Task: estimate the HSE06 on r2SCAN geometries result for an O atom (bonded to 2 In and 1 Ga; 2.79 Å from the defect) at an O vacancy holding one H (charge +1; as H on metal; the missing O was bonded to 3 In and 1 Ga; nearest metals In at 2.2 Å, In at 2.2 Å, In at 2.3 Å, Ga at 2.4 Å and In at 3.1 Å) in amorphous In-Ga-Zn-O (In:Ga:Zn = 4:1:1) (remark: such values missed their lab check; a learned potential made the glass).
Answer: ¹⁷O C_Q 4.78 MHz

Task: estimate the r2SCAN with semicore states result for an O atom (bonded to 1 In, 1 Ga and 1 Zn at 1.89 to 2.07 Å) in a-InGaZnO4 (cooling rate 3 K/ps) (quenched sample no. 5, free of defects) (remark: such values missed their lab check; a learned potential made the glass).
Answer: ¹⁷O C_Q 4.60 MHz

Task: estimate the PBE0-D3(BJ)//ωB97X-D3(BJ) result for the gas-phase dissociative ionization e⁻ + AlMe2F → AlMe2⁺ + F + 2 e⁻ (remark: not checked against measurements).
Answer: thermodynamic energy threshold E_thr at 0 K 12.85 eV

Task: estimate the scalar-relativistic LDA result for an isolated pair of neutral O and Te atoms (lowest electronic state found, head-on collision, by centre-of-mass energy) (remark: not checked against measurements).
Answer: distance of closest approach r_0 at E = 1000 eV 0.4713 angstrom and distance of closest approach r_0 at E = 3000 eV 0.3048 angstrom

Task: estimate the PBE0-D3(BJ)//ωB97X-D3(BJ) result for the gas-phase dissociative electron attachment e⁻ + GeMe2I2 → GeMe2I⁻ + I (remark: not checked against measurements).
Answer: thermodynamic energy threshold E_thr at 0 K 0.81 eV

Task: estimate the LAK on r2SCAN geometries result for an O atom (neighbours Ga at 2.01 Å (which has 4 O), In at 2.08 Å (5 O), In at 2.22 Å (6 O), In at 2.31 Å (6 O); 3.12 Å from the defect) at an O vacancy (charge +1; the missing O was bonded to 2 In and 1 Ga; nearest metals Ga at 1.9 Å, In at 2.0 Å, In at 2.7 Å, In at 3.3 Å and In at 3.5 Å) in amorphous In-Ga oxide (In:Ga = 2:1) (remark: not checked against measurements; a learned potential made the glass; it may ionize in a larger cell; this form is never the stable one in HSE06).
Answer: isotropic ¹⁷O hyperfine constant a_iso -45.0 MHz, principal value of A(¹⁷O) with the smallest magnitude -35.9 MHz, ¹⁷O hyperfine tensor eigenvalue of second-largest magnitude -36.2 MHz and largest-magnitude principal component of the oxygen-17 hyperfine interaction -63.0 MHz

Task: estimate the ωB97X-D3(BJ) result for the reactant complex of the gas-phase reaction MoCp2 + Si(NH2)4 → MoH(NHSi(NH2)3)Cp2 (triplet; second reactant: a molecular model of an amino group; surface modeled: silicon nitride).
Answer: H–N separation for the bond that undergoes scission in the reaction 1.01 angstrom, Mayer bond index of the H-N bond that the reaction cleaves 0.91, r_Mo–H (bond formed during the reaction) 2.95 angstrom, Mayer bond order for the molybdenum–hydrogen bond established in the course of the reaction 0.04, r_Mo–N (bond formed during the reaction) 3.93 angstrom and Mayer bond order for the molybdenum–nitrogen bond established in the course of the reaction 0.00

Q: What does CCSD(T)//ωB97X-D3(BJ) give for the gas-phase dissociation pyrrolidine → NC4H8 + H (remark: not checked against measurements)?
A: The D_0 is 3.87 eV.

Q: What does transition-state theory on HSE06-D3(BJ)//r2SCAN+rVV10 give for the reaction O-HfCl3* + H2O → O-HfCl2(OH)* + HCl (co-reactant's ligand exchange; following O-H* + HfCl4 → O-HfCl3* + HCl; the grafted Hf is bonded to one O and one OH of the surface) on low-cristobalite SiO2(101) with 4.9 single silanol groups per square nanometre (periodic surface cell, 1.63 nm²) (remark: r2SCAN+rVV10 missed its lab check on barriers; the products lie above the transition state)?
A: The log10(rate/s⁻¹) per free site from the gas at 1 Torr, 200 °C is 2.1, the log10(rate/s⁻¹) per free site from the gas at 1 Torr, 300 °C is 2.3, the log10(rate/s⁻¹) per free site from the gas at 1 Torr, 400 °C is 2.4, the log10 of the rate coefficient in s⁻¹ for crossing the barrier out of the adsorbed state at 100 °C is 0.9, the log10 of the rate coefficient in s⁻¹ for crossing the barrier out of the adsorbed state at 200 °C is 3.6 and the log10 of the rate coefficient in s⁻¹ for crossing the barrier out of the adsorbed state at 300 °C is 5.4.

Task: estimate the harmonic transition-state theory on RPBE//rev-vdW-DF2 result for the reaction Ru(C6H6)* → Ru(cyclo[CCHCHCHCHCH])* + H* on Ru(10-11).
Answer: decadic logarithm of the forward rate coefficient in s⁻¹ at 200 °C 7.2, decadic logarithm of the forward rate coefficient in s⁻¹ at 300 °C 8.3, decadic logarithm of the forward rate coefficient in s⁻¹ at 400 °C 9.1 and 300 °C reverse rate constant per site at unit coverages, log10(k/s⁻¹) 4.8

Q: What does ωB97M-V/C-PCM//B3LYP-D4 give for hydrolysis of the Si–N bond in the silicon nitride cluster model Si(NH2)3-NHSiF3 by water in aqueous solution (associative pathway in pure water, 3 extra explicit H2O) (remark: this method missed its lab check; probably overstates the barrier, as another protonated group would leave first; ωB97M-V's Si-N barriers are far below those from measured etch rates)?
A: The Gibbs free energy of activation ΔG‡ at 25 °C for the greatest climb from the reactants or any previously reached minimum (whether or not on the path) is 87.5 kJ mol⁻¹ and the per-bond log10 TST rate (rate in s⁻¹) in water alone at T = 25 °C is -2.5.

Q: What does hybrid DFT (HSE06) give for tetragonal CaAg2Ge2 (calcium silver germanide) (#139) (remark: not checked against measurements)?
A: The (ρ₀λ)_a, constant mean free path is 18.6 ×10⁻¹⁶ Ω m², the resistivity–mean free path product for transport along c, constant-λ approximation is 12.0 ×10⁻¹⁶ Ω m² and the orientation-averaged ρ₀λ figure of merit in the constant-mean-free-path approximation is 15.7 ×10⁻¹⁶ Ω m².